DFT results

Pt₄Zr₃P₄ in I4̄2m by r2SCAN+D3(BJ) -> electron effective mass 0.28 m_e